First-principles data

- monoclinic PbFe$_{2}$I$_{8}$ in C2/m: r2SCAN+U+rVV10 ΔE$_{f}$ -0.4 eV/atom
- monoclinic Cu$_{2}$UO$_{2}$(AsO$_{4}$)$_{2}$ in C2/m: r2SCAN+U ΔE$_{f}$ -1.8 eV/atom